Within B3LYP-D4/C-PCM with no outer waters, aqueous [Ag(C3H3N2)2]⁻ (linear, singlet, ligand bound by 2 ring N; ligand, in any protonation state: imidazole) is found to have a silver–ring nitrogen bond length of 2.078 angstrom.